DFT results

Substitutional Y on the Sr site in tetragonal Sr-Ca-Cu compound SrCa2Cu2 [P4/mbm] (site fraction 1/6) was studied in rev-vdW-DF2 (remark: doubtful: it includes the strain energy of another functional's geometry), where its substitutional energy equals -0.19 eV.
Within TM, substitutional In on the Sn site in triclinic TiSnSe4 (titanium tin selenide) [P-1] (site fraction 1/4) (remark: doubtful: it includes the strain energy of another functional's geometry) is found to have a substitutional energy of 0.38 eV.
Ru substituting for Pt in PtTe2 [P-3m1] (1 in 9) was studied in r²SCAN (remark: doubtful: it includes the strain energy of another functional's geometry), where its substitutional energy equals 0.44 eV.
Within PET-MAD-S 1.6 (machine-learned potential), substitutional Si on the Sn site (site 1 of 2) in orthorhombic Ni-Au-In-Sn compound Ni6AuIn3Sn2 [Pmm2] (site fraction 1/4) is found to have a substitutional energy of 0.01 eV.
Substitutional Mo on the As site in enargite Cu3AsS4 (site fraction 1/4) was studied in PET-OMat-S (machine-learned potential), where its substitutional energy equals -1.17 eV.
Within r2SCAN-L, substitutional Hf on the Sc site in tetragonal ScNbAs (scandium niobium arsenide) [P4/nmm] (site fraction 1/8) (remark: doubtful: it includes the strain energy of another functional's geometry) is found to have a substitutional energy of 0.47 eV.
Within PBEsol, substitutional S on the O site in orthorhombic Fe3AuO (iron gold oxide) [Cmcm] (site fraction 1/6) is found to have a substitutional energy of 1.62 eV.
Within TM, Sn substituting for P in Al8PAs6Sb [Pmm2] (1 in 4) (remark: doubtful: it includes the strain energy of another functional's geometry) is found to have a substitutional energy of 2.39 eV.
Within r²SCAN, Fe substituting for Bi in La7Bi2SbN2 [I4/mmm] (1 in 4) is found to have a substitutional energy of 4.10 eV.
Substitutional Sb on the Se site in tetragonal K2Sc2Bi2Se (potassium scandium bismuth selenide) [I4/mmm] (site fraction 1/5) was studied in PBEsol, where its substitutional energy equals 2.67 eV.
Within PET-OMat-S (machine-learned potential), substitutional Mo on the Zr site in trigonal Hf3Zr3IrSb2 (hafnium zirconium iridium antimonide) [P31m] (site fraction 1/9) is found to have a substitutional energy of 1.67 eV.
Within r2SCAN+SOC, substitutional Hf on the Sc site in trigonal Ca-Sc-Pt-Ga compound CaScPt2Ga2 [P-3m1] (site fraction 1/6) (remark: doubtful: it includes the strain energy of another functional's geometry) is found to have a substitutional energy of 0.33 eV.
Within vdW-DF-cx, substitutional As on the Bi site (site 1 of 2) in orthorhombic bismuth tetroxide [Pnna] (site fraction 1/16) (remark: doubtful: it includes the strain energy of another functional's geometry) is found to have a substitutional energy of 0.71 eV.
Substitutional As on the Sn site (site 1 of 2) in tetragonal La-In-Sn compound La12InSn3 [P4/mmm] (site fraction 1/6) was studied in vdW-DF2 (remark: doubtful: it includes the strain energy of another functional's geometry), where its substitutional energy equals -0.12 eV.
Sb substituting for Si in Ba2Ga3Si [P-6m2] (1 in 4) was studied in PBEsol, where its substitutional energy equals -0.51 eV.
Within HSE06, substitutional S on the Se site (site 2 of 4) in monoclinic Li2ZnSnSe4 (lithium zinc tin selenide) [Pc] (site fraction 1/16) is found to have a substitutional energy of -0.14 eV.
Within PBEsol, substitutional Si on the Sb site in hexagonal NaBeSb (sodium beryllium antimonide) [P63/mmc] (site fraction 1/8) (remark: doubtful) is found to have a substitutional energy of 1.46 eV.
Substitutional Nb on the W site in cubic W-Mn-Ru compound WMnRu2 [Fm-3m] (site fraction 1/8) was studied in r²SCAN (remark: doubtful: it includes the strain energy of another functional's geometry), where its substitutional energy equals -0.85 eV.
Substitutional Mg on the Si site in monoclinic Si2CN4 [Pc] (site fraction 1/8) was studied in WC (remark: doubtful: it includes the strain energy of another functional's geometry), where its substitutional energy equals 4.16 eV.
Within r2SCAN+SOC, Pt substituting for Ti in tetragonal PbTiO3 [P4mm] (1 in 6) is found to have a substitutional energy of 8.78 eV.
Substitutional Sb on the P site in trigonal Al3GaPAs3 [P3m1] (site fraction 1/4) was studied in LDA (remark: doubtful: it includes the strain energy of another functional's geometry), where its substitutional energy equals 1.12 eV.
Mo substituting for Sn in 1T-SnSe2 [P-3m1] (1 in 9) was studied in r2SCAN+rVV10, where its substitutional energy equals 0.83 eV.
Within MACE-MPA-0 (machine-learned potential), substitutional Ga on the Si site in tetragonal Co2Pt2SiGe [P4mm] (site fraction 1/4) is found to have a substitutional energy of 0.83 eV.
Within r²SCAN, substitutional Bi on the Mg site (4-fold site) in rhombohedral RbMg4Sb3 (rubidium magnesium antimonide) [R-3m] (site fraction 1/16) is found to have a substitutional energy of 2.29 eV.